compound & space group & system & observed & method & remark & result \\
\hline
tetragonal BaHAt & P4/nmm & - & - & r2SCAN meta-GGA & - & average electron effective mass 0.50 m0 \\
orthorhombic Mg$_{4}$La$_{2}$PtAg & Amm2 & (010) slab, 11.0-Å-thick slab & - & rMGGAC & - & workfunction 3.13 eV \\
rhombohedral NaScIn$_{2}$Cl$_{6}$ & R3 & mercury replacing indium (site 2 of 2), 1 in every 8 substituted & - & HSE06 hybrid DFT & - & substitutional energy 1.67 eV \\
SnGe3S2Te2 & Pm & Al substituting for Ge (next to 1 S), 1 in 12 & - & GGA-PBEsol & - & substitutional energy -0.38 eV \\
InBP2 & R3m & (11-20) surface, 9.1 Å film & - & r2SCAN meta-GGA & - & surface energy γ 0.07 J/m² \\
orthorhombic Ti$_{2}$TaMoS$_{8}$ & Imm2 & neutral missing sulfur atom (site 1 of 4), cell size N$_{atoms}$ = 24 & - & TM & - & N(E) within ~0.4 eV of E$_{F}$ 0.452 states/eV per atom \\
NbOBr3 & P-421m & neutral Nb vacancy, 40-atom cell, from the pure elements & - & rVV10 & - & formation energy E$_{f}$ 8.68 eV \\
rhombohedral Y$_{3}$Zr$_{3}$TaN$_{8}$ & R$\bar{3}$m & lead replacing zirconium, 1 in every 12 substituted & - & optB88-vdW & - & N(E) within ~0.4 eV of E$_{F}$ 0.181 states/eV per atom \\
rhombohedral ScZn$_{2}$BiO$_{6}$ & R3 & copper replacing zinc (site 2 of 2), 1 in every 8 substituted & - & r2SCAN+D3(BJ) & doubtful: the run may have ended in a false, metastable or unconverged electronic or spin state & computed max. energy gap near E$_{F}$ 1.080 eV; computed E$_{LUMO}$ − E$_{HOMO}$ 0.000 eV \\
tetragonal YbNi$_{4}$P$_{2}$ & P4$_{2}$/mnm & neutral antisite nickel on the phosphorus sublattice, cell size N$_{atoms}$ = 28 & - & r2SCAN meta-GGA & doubtful & N(E) within ~0.4 eV of E$_{F}$ 1.755 states/eV per atom \\
orthorhombic SrFe$_{2}$In$_{3}$ & Cmcm & ruthenium replacing iron, 1 in every 8 substituted & - & HSE06 hybrid DFT & not the ground state & substitutional energy -0.41 eV \\
RuLaBa₂O₆ & R3̄ & Ge_Ru, on 1 of 4 sublattice sites & - & r2SCAN+rVV10 & not the ground state & computed max. energy gap near E$_{F}$ 0.834 eV; computed E$_{LUMO}$ − E$_{HOMO}$ 0.000 eV \\
Sr2PbGe2 & Cmmm & neutral O interstitial, 30-atom cell, from the pure elements & - & HSE06 hybrid DFT & doubtful: it includes the strain energy of another functional's geometry & formation energy E$_{f}$ -2.61 eV \\
monoclinic Ge$_{2}$STe & P2$_{1}$/m & (010) slab, 10.0-Å-thick slab & - & SevenNet-l3i5 (machine-learned potential) & - & surface energy γ 0.19 J/m² \\
monoclinic In$_{6}$P$_{5}$As & C2 & neutral missing indium atom (site 1 of 3), supercell size: 36 atoms, reference: pure elements & - & GGA-PBEsol & doubtful & formation energy E$_{f}$ 4.10 eV \\
tetragonal Au$_{4}$Al & I4/m & - & Au4Al (P213): band gap 0 eV (a metal, no gap) & BLYP & - & computed energy band gap 0.00 eV \\